Simulation summary

r2SCAN-D4//ωB97X-D3(BJ) predicts that the gas-phase ion-pair formation e⁻ + TaEtCl3 → TaEtCl2⁺ (rearranged) + Cl⁻ + e⁻ (remark: not checked against measurements) has a thermochemical threshold energy at 0 K of 7.71 eV.
r2SCAN with spin–orbit coupling + Boltzmann transport with a constant mean free path predicts that nickel tin phosphide (Ni2SnP) [Pnma] (r²SCAN geometry, b < c < a setting) (remark: the same calculation in r2SCAN missed its lab check; so anisotropic that a polycrystal's value can lie far from the mean) has an apparent carrier density from the size of the mean Hall coefficient at 295 K of 4.22 ×10²² cm⁻³ and a Hall mobility at 295 K per nm of mean free path of 0.946 cm²/(V s).
rev-vdW-DF2//r2SCAN+rVV10 gives the reaction Ru(tmm)(CO)3 → Ru(tmm)(CO)2* + CO (Ru(tmm)(CO)3 = tricarbonyl(trimethylenemethane)ruthenium) at a full inhibitor layer of trimethoxy(propyl)silane (bound by Si(nPr)(OMe)3 + H* → SiC5H13O2* + CH4O; 2.8 per nm²) on OH-terminated amorphous SiO2 (4.1 OH nm⁻²) (surface cell area 1.45 nm²) (remark: not checked against measurements; a structure isn't fully relaxed; from a constrained structure, not a true saddle; one patch of a glass that a learned potential made; the slab has a lower form) a transition-state energy (relative to the separated reactants) of 6.32 eV, an activation barrier (from the adsorbed state) of 6.72 eV and a shift of the transition-state energy by the inhibitor (inhibited less uninhibited surface, each at its best site) of 5.23 eV.
r2SCAN+rVV10 gives Sr-doped monoclinic Hf0.5Zr0.5O2 (P21/c) with Sr on 9.38% of cation sites and charge-compensating vacancies on 4.69% of O sites (zero stress, one Zr15Hf14Sr3O61 special quasirandom structure (SQS)) a mean Bader charge of Sr of 1.59 e, a mean Bader charge of Hf of 2.71 e, a mean Bader charge of Zr of 2.67 e and a mean Bader charge of O of -1.36 e.
DFT (PBEsol) gives indium-doped wurtzite GaN (16.7% of cation sites) ((0001) layer biaxially strained by +2%, one quasi-random Ga40In8N48 structure, one polar domain) (remark: not checked against measurements) an elastic constant C11 of 284 GPa, an elastic constant C12 of 97 GPa, an elastic constant C13 of 86 GPa, an elastic constant C33 of 307 GPa and an elastic constant C44 of 84 GPa.
DFT-LDA predicts that perovskite-phase SrTiO3 with Mg occupying 1 of the Sr sites in 4 formula units (stress-free, space group Pm, pseudocubic axes a ≤ b ≤ c) (remark: not checked against measurements) has a lattice constant a of 3.803 Å, a lattice constant b of 3.807 Å, a lattice constant c of 3.907 Å, a volume per formula unit of 56.55 Å³, a mean bond angle at the anions that join octahedra of 159.0 degrees and a largest deviation of a cell angle from 90° of 1.3 degrees.
rev-vdW-DF2 on r2SCAN+rVV10 geometries gives one N2 molecule in amorphous Al2O3 (remark: not checked against measurements; a learned potential made the glass; for the intact gas, which may also react with the glass) a solution energy at the lowest site (from the free gas, negative if bound, median over 5 cells) of 1.00 eV.
HISS predicts that interstitial hydrogen in amorphous indium gallium zinc oxide (In:Ga:Zn = 2:3:1) (realization no. 6 of the 174-atom cell) (remark: a learned potential made the glass; not checked against measurements) has a transition level below conduction band (+1/-1, between each charge's most stable site, counting only the hydride at -1) of -0.25 eV and a transition level below conduction band (+1/-1, between each charge's most stable site) of 0.12 eV.
r2SCAN-D4//PBE0-D3(BJ) gives the gas-phase reaction Zr(OMe)3(OEt) → Zr(OMe)2(OEt) + OMe (remark: not checked against measurements) a bond dissociation enthalpy at 298 K of 442.7 kJ/mol.
r2SCAN+rVV10//rev-vdW-DF2 gives the reaction SiCl3OC(CH3)(CHC(CH3)(O))* → acac* + SiCl3* on Si-terminated NiSi2(111) (acac: acetylacetonate) (remark: the same calculation in rev-vdW-DF2 missed its lab check; a lower, chelated state may have been missed; only an estimate, as no saddle converged) an activation barrier from the adsorbed reactant of 1.39 eV.
optB88-vdW//rev-vdW-DF2 predicts that AlCl4(a) → AlCl3(a) + Cl(a) on the Al-terminated (110) face of Al3Ta (remark: this method puts whole depositions too far uphill) has a reaction energy (each species adsorbed separately) of -0.19 eV.
RPBE//r2SCAN+rVV10 predicts that the reaction InI2* + F* + HI(g) → InI3* + HF(g) at a top In atom (originally bonded to 6 F) on InF3(01-12) (1.17 nm² cell) (remark: not checked against measurements; a state may be metastable) has a reaction energy of the ligand's uptake of 0.54 eV.
LC-ωPBE-D3(BJ)/SMD//B3LYP-D4 predicts that the aqueous reaction H3PO4 + Sn(OH)2(CH3)(OSn(OH)3) → Sn(OH)3(OP(O)(OH)2) + Sn(OH)3(CH3) (un-ionized molecules at 1 M in pure water, without explicit solvation) (remark: checked against only a few measurements) has a Gibbs energy of reaction at 25 °C of -12.6 kJ/mol.
HSE06 on r2SCAN+rVV10 geometries predicts that an unsupported 6-cation-layer (010) slab cleaved from ferroelectric o-ZrO2 (Pca21) (c-axis polarization, 4 H2O added to each side of the slab, in-plane cell area 27 Å²) (remark: not checked against measurements; some molecules are loosely bound and turn easily; sensitive to the arrangement of H; the k-mesh can miss a band edge) has an electron affinity (from the bulk band edge, face with the higher vacuum level) of 3.07 eV and an electron affinity (from the bulk band edge, face with the lower vacuum level) of 1.53 eV.
DFT (PBEsol) gives a 4-atom Cu nanocluster on OH- and H-functionalized Si(100)-(2×1) (one of each per dimer, all OH along one edge of the row) (lowest-energy isomer identified, without surface reaction) (remark: the same calculation in r2SCAN+rVV10 missed its lab check; an atom lies within the surface; may include a change of the surface itself; includes the cost of raising sunken adatoms to the surface; rests on an intact structure that is metastable against reacting with the surface) a binding energy per atom against isolated adatoms (positive if bound) of 0.34 eV and an energy to detach one atom as an isolated adatom of 0.70 eV.
transition-state theory on RPBE with r2SCAN+rVV10's prefactor predicts that an adsorbed Au monomer at a type-B step (triangular microfacet) on Cu(111) (remark: the same calculation in r2SCAN+rVV10 missed its lab check on barriers) has a rate per path of hopping along the step's foot (25 °C) of 1.3e+06 s⁻¹, a rate per path of hopping along the step's foot (100 °C) of 2.1e+07 s⁻¹, a rate per path of hopping along the step's foot (250 °C) of 5.2e+08 s⁻¹ and a rate per path of hopping along the step's foot (400 °C) of 3.1e+09 s⁻¹.